Computed values

wurtzite Si0.5Ge0.5, +2.4% biaxial strain parallel to (0001) by PBEsol on HSE06 bands with spin–orbit coupling => electron mobility at 300 K (normal to the strained plane) 674.0 cm²/(V s)
rhombohedral GeC (R-3m, rhombohedral), -1.5% biaxial strain parallel to (10-10) by PBEsol on HSE06 bands with spin–orbit coupling => electron mobility at 300 K (normal to the strained plane) 407.6 cm²/(V s)
rhombohedral SiP (R-3m, rhombohedral), +1% biaxial strain parallel to (0001) by PBEsol on HSE06 bands with spin–orbit coupling (remark: doubtful) => electron mobility at 300 K (normal to the strained plane) 83.26 cm²/(V s), hole mobility at 300 K (mean over directions) 427.6 cm²/(V s), hole mobility at 300 K (in the strained plane, on average) 207.2 cm²/(V s), hole mobility at 300 K (normal to the strained plane) 868.6 cm²/(V s)